With r²SCAN, we obtain for orthorhombic Ag5Pd2Pt (Pbam, #55) a cell volume per atom of 16.3 Å³/atom. With r²SCAN, we obtain for triclinic Ho3NbO7 (P-1, #2) an electron effective mass along a direction 7° from [001] of 1.1 m_e and a conduction-band effective mass 10° off the ac-plane normal of 2.6 m_e. With r²SCAN, we obtain for orthorhombic CoGe2Sr (Cmcm, #63) a magnitude of the Co quadrupole coupling constant of 24.6 MHz, a highest zero-field quadrupole resonance frequency of the Co nuclei of 5.22 MHz, a germanium electric field gradient (Vzz) of 7.10 ×10²¹ V/m², a η of the EFG at Ge of 0.44, a magnitude of the Ge quadrupole coupling constant of 33.6 MHz and a highest zero-field quadrupole resonance frequency of the Ge nuclei of 5.52 MHz. Calculations on monoclinic C15H22O2 (P21, #4) with r2SCAN+rVV10 yield a computed band gap Eg of 3.00 eV.